Calculations on AlCl adsorbed on Rh(211) with detailed balance with unit sticking on rev-vdW-DF2 (remark: this method missed its lab check on binding energies) yield a log10(k_des/s⁻¹) at 200 °C of -26.5, a log10(k_des/s⁻¹) at 300 °C of -19.1 and a log10(k_des/s⁻¹) at 400 °C of -14.0.